DFT results

According to r2SCAN, DyAgZrS4 (Imma) has an electron effective mass m* of 0.44 m_0.
According to r2SCAN, NaAg2GaF8 (C2/m, #12) has an electron effective mass m* of 11.00 m_0.
At the r2SCAN+U level, Rb2UBrCl6 (P1, #1) shows an electron effective mass m* of 20.00 m_0.
According to r2SCAN, HfSbH (P-6m2, #187) has an electron effective mass m* of 0.48 m_0.